Calculated properties

Al randomly substituted for Ni in AlNi3 (Pm-3m, no. 221) (12.0 per 100 lattice sites, i.e. 16% of the Ni sublattice, ferromagnetic initialization) was studied in DFT (PBEsol), where its typical Al–Al nearest-neighbor distance equals 2.62 Å, its typical nearest-neighbor distance from Al to Ni equals 2.41 Å and its typical Ni–Ni nearest-neighbor distance equals 2.48 Å.

Ni randomly substituted for Al in Al3Ni5 (Cmmm, no. 65) (6.2 per 100 lattice sites, i.e. 17% of the Al sublattice, ferromagnetic initialization) was studied in DFT (PBEsol), where its typical Al–Al nearest-neighbor distance equals 2.73 Å, its typical nearest-neighbor distance from Al to Ni equals 2.40 Å and its typical Ni–Ni nearest-neighbor distance equals 2.45 Å.

Randomly placed Al vacancies in Nb3Al (Pm-3n) (6.2 per 100 lattice sites, or 25% of the Al sites) was studied in DFT (PBEsol) (remark: the lattice partly rebuilt itself on relaxing; not fully relaxed), where its typical Al–Al nearest-neighbor distance equals 4.35 Å, its typical nearest-neighbor distance from Al to Nb equals 2.80 Å and its typical Nb–Nb nearest-neighbor distance equals 2.56 Å.